Computed values

Ca4MgTe4S in Immm, No. 71 was studied in r2SCAN meta-GGA (remark: doubtful), where its me* equals 0.41 m_0.

A neutral gallium-on-chromium antisite defect (Ga_Cr) in Cr4NiGaS8 in I-4m2, No. 119 (28 atoms per supercell) was studied in r2SCAN meta-GGA (remark: doubtful: the cells may be in different spin or electronic states, so their differences needn't come from the stated change), where its density of states within about 0.4 eV of the Fermi energy equals 0.158 states/eV per atom and its spin polarization ratio near the Fermi energy equals -76.38 %.

The (11-20) face of CdHg2ZnS4 in P3m1, No. 156 (thickness t = 6.1 Å) was studied in DFT (PBEsol), where its surface energy σ equals 0.3 J m⁻².

In2S3 in R-3c was studied in DD-PBE0, where its calculated widest DOS gap near the Fermi level EF equals 1.092 eV and its calculated gap between the highest occupied and lowest unoccupied levels equals 1.092 eV. Experiment gives In2S3 (β, I41/amd) a band gap of 2.0 eV.

Within HSE06 hybrid DFT, the (010) surface of Ba2PdPH in P21/m (8.8 Å film) is found to have a calculated direct gap Eg,dir of 1.618 eV.

Within PBEsol0, ilmenite-type ZnGeO3 in R-3 is found to have a calculated widest DOS gap near the Fermi level EF of 5.006 eV and a calculated gap between the highest occupied and lowest unoccupied levels of 5.006 eV.

Within DFT-LDA, Cd3HgSSe3 in Amm2, No. 38 (remark: doubtful: it includes the strain energy of another functional's geometry) is found to have an enthalpy of mixing ΔH_mix from the Amm2 end members Cd4SSe3 and Hg4SSe3 of 5.590 meV atom⁻¹.

Tin at the titanium position (Sn_Ti) (site 1 of 2) in HfTi2NbN4 in P4mm, No. 99 (site fraction 1/8) was studied in DFT (PBEsol), where its substitution energy equals 6.5 eV.

Within DFT (PBEsol), the neutral indium self-interstitial (In_i) in SrPtIn4 in P21/m, No. 11 (24 atoms per supercell) is found to have a displacement d_max of the most displaced host atom of 0.810 angstrom.

Within HSE06 hybrid DFT, Zn substituting for Sn (next to 6 Pd and 3 Pt) in PdPtSn in P-62m (1 in 9) is found to have a density of states within about 0.4 eV of the Fermi energy of 0.260 states/eV per atom.

The (001) face of Hf2CoNi6 in C2/m, No. 12 (thickness t = 17.8 Å) was studied in optPBE-vdW (remark: doubtful: it includes the strain energy of another functional's geometry), where its surface energy σ equals 2.3 J m⁻².

The (010) surface of K2Ag2GeSe4 in Fddd (6.8 Å film) was studied in HSE06 hybrid DFT, where its electron affinity χ equals 2.9 eV.